DFT results

r2SCAN gives the rhodium germanide Rh5Ge3 [R-3m, rhombohedral] a shear modulus of elasticity of 65 GPa and a modulus of elasticity of 176 GPa.

r²SCAN+rVV10 gives NiSnF8 [P-1] a shear modulus of elasticity of 20 GPa and a modulus of elasticity of 51 GPa.

r²SCAN+rVV10 predicts that 1T-iridium ditelluride has a shear modulus of elasticity of 28 GPa and a modulus of elasticity of 72 GPa.

r²SCAN+rVV10 gives HgIr2S4 [Fd-3m] a shear modulus of elasticity of 44 GPa and a modulus of elasticity of 117 GPa.

r2SCAN predicts that B5C2N3Na2 [C2221, orthorhombic] has a shear modulus of elasticity of 77 GPa and a modulus of elasticity of 189 GPa.

r²SCAN+rVV10 gives Sr9C28O6 [P312] a shear modulus of elasticity of 65 GPa and a modulus of elasticity of 166 GPa.

r2SCAN gives the calcium gold antimonide Ca2Au3Sb [Pmm2, orthorhombic] a shear modulus of elasticity of 25 GPa and a modulus of elasticity of 67 GPa.

r2SCAN gives B24Ba4KNa3Se4 [C2, monoclinic] a shear modulus of elasticity of 45 GPa and a modulus of elasticity of 111 GPa.